When In5S5Cl [#11] (ε_biax = +2.25% in the (001) plane) is calculated with HSE06@PBE, the calculated smallest direct gap is 1.932 eV.